{"formula": "amorphous InGaZnO4 (cooled at 270 K/ps)", "case": "12 O atoms (those within 4 Å of the defect) at an O vacancy holding one H (charge +1; as H on metal; the missing O was bonded to 2 In and 2 Zn; nearest metals Zn at 1.7 Å, Zn at 2.0 Å, In at 2.1 Å, In at 3.0 Å and In at 3.5 Å)", "xc": "r2SCAN", "remark": "not checked against measurements; a learned potential made the glass; without the cell's charged background, about 0.2 eV higher per unit of positive charge", "mean initial-state O 1s binding-energy shift (relative to the same atoms without the defect) [eV]": 0.09}